| formula | symmetry | system | method | remark | result |
|---|---|---|---|---|---|
| CHgTe2 | R3m | - | rev-vdW-DF2 | - | cell volume per atom 24 Å³/atom |
| Mn3SnN | R-3m | - | DFT (PBE) | - | cell volume per atom 13 Å³/atom |
| C3Zn4 | R-3m | - | PET-OMAD-S (machine-learned potential) | without LO-TO splitting | maximum zone-center phonon frequency (no LO-TO splitting) 505 1/cm |
| LiIn3 | Pm-3m | - | WC | - | calculated bandgap 0.0 eV |
| kappa-AlCFe3 | - | - | DFT (PBEsol) | - | DOS within ~0.2 eV of E_F 1.016 states/eV per atom; spin polarisation in the vicinity of the Fermi level -47.43 %; maximum spin magnetic moment on a single atom 1.026 μ_B |
| NaSbSeTe | - | 2D slab, -2.4% uniaxial strain along a shortest lattice vector | DFT (PBEsol) | - | VBM depth below vacuum 4.5 eV |
| WTe2 (tungsten ditelluride) | - | 2D slab, +1.5% uniaxial strain along a shortest lattice vector | DFT (PBE) | - | electron band mass 0.30 m0 |
| Al2InO6Sc | P2_1/c | - | HSE06 hybrid DFT | - | calculated E_g^dir 3.474 eV |
| Lu2ScTl9 | P-3m1 | - | RPBE | - | formation enthalpy 0.0 eV atom⁻¹ |
| CuAu-ordered AlGaN2 | - | +2% biaxial strain in the (001) plane | HSE06@PBE | - | calculated bandgap 4.1 eV |
| Hg3Pb2SeTe4 | Imm2 | +3.6% shear strain between [001] and [100] | TPSS | - | calculated E_g^dir 0.755 eV |
| AgCsMoS4 | F-43m | - | vdW-DF-cx | - | electron band mass 1.43 m0 |
| S7SeZr4 | R3m | - | DFT-LDA | doubtful: it includes the strain energy of another functional's geometry | formation enthalpy -1.6 eV atom⁻¹ |
| CSi7 | P-43m | +3% uniaxial strain along [001] | LAK | - | DOS within ~0.2 eV of E_F 0.015 states/eV per atom |
| TiNbCN | P-6m2 | - | r2SCAN meta-GGA | - | formation enthalpy -1.1 eV atom⁻¹ |
| Bi2GeTe4 | - | 2D slab, +3% biaxial strain in its plane | PET-OMat-S (machine-learned potential) | - | energy difference ΔE with respect to the unstrained lattice 9.666 meV per atom; mean in-plane stress (σ_xx + σ_yy)/2 (negative in compression) 2.122 N/m |